Computed values

## Si3GeCSn (space group Cm, no. 8)
PBE results
remark: doubtful: the cell and its end members may not have kept one structure
formation energy referenced to the Cm phases of Si3Ge2Sn and Si3C2Sn: 55.91 meV per atom